UCs2I4Cl2 in No. 12 by r2SCAN+U -> formation energy relative to the convex hull 8 meV/atom, theoretical density 4.56 g cm⁻³